Formula, Functional, Remark, Result
Ge0.46875Si0.53125/Sn0.09375Si0.90625 heterojunction (substrate: Si0.5Ge0.5(001)), HSE06 + spin-orbit coupling, -, electron barrier from the first layer into the second -0.217 eV; hole barrier from the first layer into the second 0.101 eV; theoretical first layer's gap 0.955 eV; theoretical second layer's gap 0.839 eV
Al0.25Ga0.75As/In0.25Al0.75As0.8125P0.1875 on Al0.25Ga0.75As(001), HSE06 + spin-orbit coupling, -, electron barrier from the first layer into the second -0.039 eV; hole barrier from the first layer into the second 0.280 eV; theoretical first layer's gap 1.620 eV; theoretical second layer's gap 1.861 eV
In0.5Ga0.5As/In0.8125Ga0.1875As0.5P0.5 on InP(001), HSE06 + spin-orbit coupling, -, electron barrier from the first layer into the second 0.106 eV; hole barrier from the first layer into the second 0.180 eV; theoretical first layer's gap 0.652 eV; theoretical second layer's gap 0.938 eV
Zn0.4375Mg0.5625S0.25Se0.75/Ge heterojunction (substrate: Ge(110)), HSE06 + spin-orbit coupling, this method failed a lab check: barrier for electrons, electron barrier from the first layer into the second -0.225 eV
CaSn0.75Hf0.25O3/SrSnO3 heterojunction (substrate: CaSn0.75Hf0.25O3(001)), a dielectric-dependent hybrid + spin-orbit coupling, this method failed a lab check: barrier for electrons, electron barrier from the first layer into the second -1.226 eV
GaAs/In0.125Al0.5625Ga0.3125As0.75P0.25 heterojunction (substrate: GaAs(001)), HSE06 + spin-orbit coupling, -, electron barrier from the first layer into the second 0.255 eV; hole barrier from the first layer into the second 0.386 eV; theoretical first layer's gap 1.304 eV; theoretical second layer's gap 1.946 eV
Ga0.25Al0.75P/Ga0.125Al0.875P heterojunction (substrate: GaP(001)), HSE06 + spin-orbit coupling, -, electron barrier from the first layer into the second -0.076 eV; hole barrier from the first layer into the second 0.072 eV; theoretical first layer's gap 2.206 eV; theoretical second layer's gap 2.203 eV
Mg0.5Hg0.5S/GaP0.5As0.5 heterojunction (substrate: Ge(110)), HSE06 + spin-orbit coupling, this method failed a lab check: barrier for electrons, electron barrier from the first layer into the second 0.771 eV